Computed values

Compound; Symmetry; Case; Method; Remark; Top optical phonon [cm⁻¹]
Cu2HgSnSe2Te2; Fmm2; -; r2SCAN; without LO-TO splitting; 208
MnB2; P63/mmc; on the lattice of WB2; HSE06; without LO-TO splitting; 650
W2PtPd3; Pmm2; -; PET-OMAD-S (machine-learned potential); without LO-TO splitting; 220
Ti3AlC; Pm-3m; (001) in-plane biaxial strain of +2.4%, no out-of-plane cell relaxation; HSE03; without LO-TO splitting; 705